{"formula": "m-hafnium oxide", "case": "Sc_Hf-Y_Hf, charge -1, spin 1/2, about C1 symmetry, nucleus: Sc with 7 O at 2.06 to 2.26 Å, part of the defect, 2.15 Å from the atom with the most spin", "xc": "HSE06", "remark": "transition-metal guests' couplings missed their lab check; this charge is never the stable one", "isotropic ⁴⁵Sc hyperfine coupling a [MHz]": -13.0, "axial ⁴⁵Sc hyperfine coupling b (A∥ = a + 2b) [MHz]": 0.42}
{"formula": "a-InGaO (In:Ga = 1:1)", "case": "O atom (bonded to 1 In and 2 Ga at 1.83 to 2.21 Å), pristine structure from quench run 6", "xc": "r2SCAN with semicore states", "remark": "such values missed their lab check; a learned potential made the glass", "quadrupole coupling C_Q of ¹⁷O [MHz]": 6.70}
{"formula": "beta-gallium oxide", "sg": "C2/m, No. 12", "case": "Be_Ga-Li_Ga, charge -2, spin 1/2, on the Ga site with 4 O at a mean 1.84 Å and the Ga site with 6 O at a mean 2.00 Å, about C1 symmetry, nucleus: Ga with 4 O at 1.82 to 1.86 Å, 3.57 Å from the atom with the most spin", "xc": "PBEsol on HSE06 geometries", "quadrupole coupling eQVzz/h of ⁶⁹Ga [MHz]": -19.9, "net spin on the atom (in its Voronoi cell) [electrons]": 0.000}
{"formula": "aluminum nitride (AlN)", "case": "Hg_Al, charge +1, spin 1, about Cs symmetry, nucleus: Hg with 4 N at 2.11 to 2.26 Å, part of the defect, 2.26 Å from the atom with the most spin", "xc": "DD-PBE0 on HSE06 geometries", "remark": "the isotropic part lacks core polarization", "isotropic ¹⁹⁹Hg hyperfine coupling a [MHz]": -1489, "axial ¹⁹⁹Hg hyperfine coupling b (A∥ = a + 2b) [MHz]": -45.9}
{"formula": "Al(N(CH3)2)2[CH3C(NCH3)2] surface species on the Al/Co-terminated (110) facet of CoAl", "case": "Me-amd: N,N'-dimethylacetamidinate", "xc": "r2SCAN+rVV10//rev-vdW-DF2", "remark": "the same calculation in rev-vdW-DF2 missed its lab check on binding energies; the slab's lower magnetic state isn't used", "harmonic free energy of adsorption at 10 Pa (400 °C) [eV]": 0.04}
{"formula": "a-GaZnO (Ga:Zn = 2:1)", "case": "O atom (bonded to 2 Ga and 1 Zn at 1.84 to 2.03 Å), pristine structure from quench run 8", "xc": "r2SCAN with semicore states", "remark": "such values missed their lab check; a learned potential made the glass", "quadrupole coupling C_Q of ¹⁷O [MHz]": 5.42}
{"formula": "α-cristobalite SiO2(101) slab bearing 4.9 single silanols (≡Si-OH) per square nanometer of surface", "case": "band of the Si-O stretch of O bonded to Si and Zr (one mode per cell) at the reacting site after the step Zr-O-H* + Hf(NMe2)4 → Zr-O-Hf(NMe2)3* + HNMe2 (earlier: ZrCl4 binds at O-H and loses Cl as HCl, then H2O replaces the grafted group's Cl with OH, releasing HCl (three times)), 1.6 nm² supercell", "xc": "rev-vdW-DF2", "remark": "the product may have lower forms", "mean length of the stretching bonds [Å]": 1.622}
{"formula": "a-GaZnO (Ga:Zn = 1:2)", "case": "O atom (bonded to 1 Ga and 2 Zn; 2.84 Å from the defect) at an O vacancy holding one H (charge +1; as H on metal; the missing O was bonded to 1 Ga and 3 Zn; nearest metals Zn at 1.7 Å, Zn at 2.3 Å, Zn at 2.5 Å, Zn at 2.6 Å and Ga at 3.3 Å)", "xc": "LAK on r2SCAN geometries", "remark": "such values missed their lab check; a learned potential made the glass; includes a lasting rearrangement of the glass", "quadrupole coupling C_Q of ¹⁷O [MHz]": 5.08}
{"formula": "a-InGaO (In:Ga = 1:5)", "case": "Ga atom (bonded to 4 O; 3.67 Å from the defect) at an O vacancy (charge 0; the missing O was bonded to 1 In and 2 Ga; nearest metals In at 1.8 Å, Ga at 1.8 Å, Ga at 3.0 Å, Ga at 3.1 Å and Ga at 3.5 Å)", "xc": "r²SCAN", "remark": "such values missed their lab check; a learned potential made the glass; the sign means little, as η is near 1", "quadrupole coupling C_Q of ⁷¹Ga [MHz]": 19.2, "field-gradient asymmetry η": 0.93}
{"formula": "InAl3P4 (indium aluminum phosphide)", "sg": "P-43m, No. 215", "case": "Mo_Al, ordered compound, μi set to the pure elements", "xc": "rev-vdW-DF2 with HSE06 band edges", "remark": "not checked against measurements", "formation energy with Fermi level in mid gap [eV]": 3.15, "most stable charge with Fermi level in mid gap [e]": 1}
{"formula": "wet HF etch of the Si-O bond in Si(C2H5)(CH3)2-OSiH3, a cluster representing a silylated oxide or low-k film", "case": "explicit solvation by 3 further H2O, 1 mol dm⁻³ etchant, associative mechanism as an alternative to the lowest route found", "xc": "ωB97M-V/SMD//B3LYP-D4", "remark": "this method missed its lab check", "Gibbs energy barrier at 25 °C (largest rise from the reactants or any minimum reached first) [kJ/mol]": 110.5}
{"formula": "initially bare 4H-SiC(11-20), after adsorbing 14.9 Cl per nm²", "case": "reaction HCl(g) → Cl(surface) + 1/2 H2(g), 1.07 nm² cell", "xc": "RPBE//r2SCAN+rVV10", "remark": "r2SCAN+rVV10 missed its lab check on metals; a rebuilt layer, which a real surface needn't reach", "mean reaction energy (from zero up to this coverage) [eV]": -0.52}
{"formula": "titanium nitride (TiN)", "sg": "Fm-3m, No. 225", "case": "(221)-oriented surface, unreconstructed vicinal of Ti-terminated (111), edge termination lowest in energy in PBEsol at midpoint chemical potentials, minimum coordination 3 (on Ti), Δn_N = +0.67 per period relative to crystal and terraces", "xc": "RPBE on rescaled PBEsol geometries", "remark": "not checked against measurements", "surface energy (chemical potentials midway between the pure elements' limits) [J/m²]": 2.71}
{"formula": "a-InZnO (In:Zn = 1:1)", "case": "O atom (neighbours Zn at 2.03 Å (which has 4 O), In at 2.10 Å (5 O), Zn at 2.10 Å (4 O), In at 2.20 Å (5 O)), defect-free, melt-quenched sample 7, broadened by 1 eV, energy scale aligned to the experimental peak of ZnO", "xc": "r2SCAN with half a core hole", "remark": "not checked against measurements; a learned potential made the glass", "peak cross-section of the O K-edge absorption (1st of 4 peaks) [Mb]": 0.94, "peak cross-section of the O K-edge absorption (2nd of 4 peaks) [Mb]": 0.97, "peak cross-section of the O K-edge absorption (3rd of 4 peaks) [Mb]": 0.75, "peak cross-section of the O K-edge absorption (4th of 4 peaks) [Mb]": 0.55}
{"formula": "a-Si2N2O bearing 1.7 NH2, 3.4 OH and 3.4 NH nm⁻², after adsorption of 3.4 HCl nm⁻²", "case": "surface unit cell of 1.18 nm²", "xc": "RPBE//r2SCAN+rVV10", "remark": "a rebuilt layer, which a real surface needn't reach; one patch of a glass that a learned potential made; the starting surface has a lower form", "shift of the vacuum level from the unmodified surface (against the potential deep in the slab) [eV]": 0.82}
{"formula": "amorphous In-Ga-Zn oxide (In:Ga:Zn = 3:2:1)", "case": "hydroxyl's O at interstitial H (charge +1)", "xc": "HSE06 on r2SCAN geometries", "remark": "such values missed their lab check; a learned potential made the glass; some sites include a lasting rearrangement of the glass", "size of the quadrupole coupling C_Q of ¹⁷O (mean over 32 sites) [MHz]": 5.52, "size of the quadrupole coupling C_Q of ¹⁷O (lowest of 32 sites) [MHz]": 4.19, "size of the quadrupole coupling C_Q of ¹⁷O (highest of 32 sites) [MHz]": 7.24, "scatter (1σ) of the size of the quadrupole coupling C_Q of ¹⁷O (over 32 sites) [MHz]": 0.78, "size of the quadrupole coupling C_Q of ¹⁷O (mean over the 3 sites where it's bonded to 1 Ga and 1 Zn) [MHz]": 6.42, "size of the quadrupole coupling C_Q of ¹⁷O (mean over the 4 sites where it's bonded to 2 In) [MHz]": 5.58}